Calculations on Cl on O's site in amorphous In-Zn oxide (In:Zn = 2:1) (mean over sites) with HSE06 (remark: a learned potential made the glass; not checked against measurements; some sites trap no further electrons; some of its traps are shallow in r2SCAN, and may ionise in a larger cell) yield a (+1/-1) transition level below the conduction band of -1.09 eV.

With DD-PBE0, we obtain for Cl on O's site in amorphous InGaZnO4 (cooled at 270 K/ps) (at an O site originally bonded to Zn at 1.89 Å, Zn at 1.95 Å, Zn at 2.10 Å, In at 2.17 Å) (remark: a learned potential made the glass; not checked against measurements; one site in one model; includes a lasting rearrangement of the glass) a (+1/-1) transition level below the conduction band of 0.06 eV.

Calculations on the F_O defect in a-In-Ga-O (In/Ga = 1/5) (at an O site originally bonded to Ga at 1.85 Å, Ga at 1.86 Å, In at 2.18 Å) with HSE06 (remark: a learned potential made the glass; not checked against measurements; one site in one model) yield a (+1/-1) transition level below the conduction band of -0.36 eV.

With DD-PBE0, we obtain for N on O's site in amorphous In-Ga-Zn oxide (In:Ga:Zn = 2:1:2) (at an O site originally bonded to Ga at 1.82 Å, In at 2.17 Å, In at 2.27 Å, In at 2.31 Å) (remark: a learned potential made the glass; not checked against measurements, and a related check on crystals missed; a single hole may be bound too weakly; one site in one model) a (+1/0) donor level below the conduction band of 1.30 eV, a (0/-1) acceptor level below the conduction band of 1.68 eV, a (+1/0) donor level above the valence band of 1.85 eV and a (0/-1) acceptor level above the valence band of 1.47 eV.